Within r²SCAN, Ge (germanium) [#227] (under a constant hydrostatic pressure of 8 GPa, in tension along [100], other stresses relaxed, stress and strain counted from the hydrostatic state) is found to have a distance between the Ge-Ge neighbours that the load stretches most (at 12.5% tensile strain) of 2.442 Å, a distance between the Ge-Ge neighbours that the load stretches most (at 15% tensile strain) of 2.456 Å, a distance between the Ge-Ge neighbours that the load stretches most (at 17.5% tensile strain) of 2.471 Å and a distance between the Ge-Ge neighbours that the load stretches most (at 20% tensile strain) of 2.486 Å.